NaZnAs (space group P4/nmm, No. 129)
functional: rSCAN
computed lowest direct bandgap: 0.917 eV

In2CuGa3O6 (space group C2/m), -1.5% biaxial strain in the (001) plane
functional: PBEsol
computed bandgap: 0.00 eV